Mg₃Au₁₂In (P4/mmm), gallium atom occupying a gold lattice site (site 4 of 5), substitution level 1/24 / optB88-vdW (remark: doubtful: it includes the strain energy of another functional's geometry) / substitutional energy: 0.18 eV
AgZnGa (P3m1), germanium atom occupying a gallium lattice site, substitution level 1/9 / MACE-MPA-0 (machine-learned potential) / substitutional energy: 0.32 eV
BaPd₂P₂ (Cmme), cobalt atom occupying a palladium lattice site (4-fold site), substitution level 1/12 / vdW-DF (remark: doubtful: it includes the strain energy of another functional's geometry) / substitutional energy: 0.50 eV
Au₄AgCu₂Sn₅ (P3m1), platinum atom occupying a gold lattice site (site 2 of 4), substitution level 1/12 / r2SCAN+SOC (remark: doubtful: it includes the strain energy of another functional's geometry) / substitutional energy: -0.80 eV
SrZrCu10 (Pmmm), Zn substituting for Cu (site 2 of 5), 1 in 20 / DFT (r2SCAN) / substitutional energy: -0.30 eV
MgPb2SnS4 (P-1), Bi substituting for Mg, 1 in 4 / DFT (r2SCAN) (remark: doubtful) / substitutional energy: 3.06 eV
GaS (R-3m), Sb substituting for S, 1 in 26 / DFT (LDA) (remark: doubtful: it includes the strain energy of another functional's geometry) / substitutional energy: 2.53 eV
MgLaPt (P4/nmm), cadmium atom occupying a magnesium lattice site, substitution level 1/8 / DFT (r2SCAN) / substitutional energy: 0.03 eV